| Formula | Symmetry | Case | Theory | Remark | Formation energy [eV] |
|---|---|---|---|---|---|
| Sc<sub>6</sub>CuTe<sub>2</sub> | P-62m | neutral V<sub>Sc</sub> center (11-fold site), vs. pure elements, 27 atoms/cell | HSE06 | doubtful: it includes the strain energy of another functional's geometry | 1.78 |